Calculations on Pt2VSSe5 (P3m1, trigonal) with vdW-DF-cx yield a D(E) averaged from about 0.2 eV below to about 0.2 eV above E_F of 0.426 states/eV per atom, a spin polarization near E_F of 67.63 % and a largest local spin magnetic moment μ_spin of 1.502 μ_B.
With HSE, we obtain for CuAu5 (P-62m, hexagonal) a D(E) averaged from about 0.2 eV below to about 0.2 eV above E_F of 0.232 states/eV per atom.